With LDA, we obtain for RuIr3 (Pm-3m, no. 221) an electronic DOS in a window of about ±0.4 eV centered on the Fermi energy of 0.907 states/eV per atom.
With rVV10, we obtain for WMo2O8 (P-3m1, no. 164) (-1.5% biaxial strain in the (0001) plane) an electronic DOS in a window of about ±0.4 eV centered on the Fermi energy of 0.280 states/eV per atom, a strain-induced change in total energy of 2.974 meV atom⁻¹ and a mean in-plane stress σ∥ (positive = tensile) of -2.035 GPa.
Calculations on BaPtSnGe2 (Fmm2, no. 42) with r2SCAN (remark: doubtful: the average over energy may be far from the value at the Fermi level itself, and can even change the other way) yield an electronic DOS in a window of about ±0.4 eV centered on the Fermi energy of 0.337 states/eV per atom.
With PBEsol+SOC, we obtain for LaGdCo6B4 (P6/mmm, no. 191) an electronic DOS in a window of about ±0.4 eV centered on the Fermi energy of 0.609 states/eV per atom, a maximum site-projected spin moment of 6.716 μ_B, a largest absolute orbital contribution to an atom's magnetic moment of 0.037 μ_B and a mixing energy relative to GdCo3B2 and LaCo3B2 in the P6/mmm structure of 5.444 meV atom⁻¹.
Calculations on Mg5CdZn4Sn2 (I4/mmm, no. 139) (+1.6% biaxial strain in the (001) plane) with HSE06 yield an electronic DOS in a window of about ±0.4 eV centered on the Fermi energy of 0.310 states/eV per atom.
With SCAN+rVV10, we obtain for YCu (Pm-3m) an electronic DOS in a window of about ±0.4 eV centered on the Fermi energy of 0.585 states/eV per atom.
Calculations on tantalum diselenide (TaSe2) (P-6m2, no. 187) (-3% biaxial strain in the (0001) plane) with mBEEF yield an electronic DOS in a window of about ±0.4 eV centered on the Fermi energy of 0.615 states/eV per atom.
With HSE06+D3(BJ), we obtain for Nb4S3Se5 (P3m1, no. 156) (-1.2% uniaxial strain along [1-100]) an electronic DOS in a window of about ±0.4 eV centered on the Fermi energy of 0.599 states/eV per atom, a strain-induced change in total energy of 1.448 meV atom⁻¹ and a uniaxial stress (tension positive) of -1.997 GPa.
Calculations on ZrPdGa (Cm) with r2SCAN+D3(BJ) yield an electronic DOS in a window of about ±0.4 eV centered on the Fermi energy of 0.624 states/eV per atom.
Calculations on Hf3ZrTi2N6 (P4/mmm, no. 123) with HISS+SOC yield an electronic DOS in a window of about ±0.4 eV centered on the Fermi energy of 0.307 states/eV per atom.
Calculations on PbNbP2O8 (C2/m, no. 12) (on the lattice of BaNbP2O8) with PBEsol (remark: doubtful: a missing or small moment may come from starting with too little spin, or none) yield an electronic DOS in a window of about ±0.4 eV centered on the Fermi energy of 0.459 states/eV per atom.
Calculations on Ta3NbS8 (R-3m, no. 166) (on the lattice of Ta3NbSe8) with rVV10 yield an electronic DOS in a window of about ±0.4 eV centered on the Fermi energy of 0.576 states/eV per atom.
Calculations on Rh4Cu (I4/m, no. 87) with r2SCAN yield an electronic DOS in a window of about ±0.4 eV centered on the Fermi energy of 1.237 states/eV per atom.
Calculations on TiCr2 (Fd-3m, no. 227) with HSE06 yield an electronic DOS in a window of about ±0.4 eV centered on the Fermi energy of 0.383 states/eV per atom.
Calculations on FeI4 (Cmmm, no. 65) with HSE06 yield an electronic DOS in a window of about ±0.4 eV centered on the Fermi energy of 0.738 states/eV per atom and a maximum site-projected spin moment of 3.234 μ_B.
With PBEsol, we obtain for Fe2PbO4 spinel (remark: not the ground state; doubtful: two programs disagree under PBEsol) an electronic DOS in a window of about ±0.4 eV centered on the Fermi energy of 0.726 states/eV per atom.
Calculations on Ir6Zn3Al2Ga (Immm, no. 71) (+1.2% shear strain between [001] and [010]) with r2SCAN yield an electronic DOS in a window of about ±0.4 eV centered on the Fermi energy of 0.266 states/eV per atom, a strain-induced change in total energy of 0.812 meV atom⁻¹ and a shear stress τ of 1.597 GPa.
Calculations on PdPtSb2 (P-3m1, no. 164) with LDA yield an electronic DOS in a window of about ±0.4 eV centered on the Fermi energy of 0.481 states/eV per atom.
Calculations on AgGeSiAs2P (P1, no. 1) with SG4 yield an electronic DOS in a window of about ±0.4 eV centered on the Fermi energy of 0.195 states/eV per atom and a mixing energy relative to AgGeSiP3 and AgGeSiAs3 in the Cm structure of 7.796 meV atom⁻¹.
Calculations on TaNbN2 (P-62m) with MS2 yield an electronic DOS in a window of about ±0.4 eV centered on the Fermi energy of 0.076 states/eV per atom.
With r2SCAN, we obtain for BiSb3S4O4 (Amm2) an electronic DOS in a window of about ±0.4 eV centered on the Fermi energy of 0.070 states/eV per atom and a highest Γ-point phonon frequency of the simulation cell of 524.5 cm-1.
Calculations on Hf3TaS6Se2 (C2/m, no. 12) with M11-L yield an electronic DOS in a window of about ±0.4 eV centered on the Fermi energy of 0.390 states/eV per atom.
With HISS, we obtain for LiCu3 (R-3m, no. 166) an electronic DOS in a window of about ±0.4 eV centered on the Fermi energy of 0.222 states/eV per atom.
Calculations on Ga6AsP2Sb3 (C2/m) with BEEF-vdW yield an electronic DOS in a window of about ±0.4 eV centered on the Fermi energy of 0.443 states/eV per atom.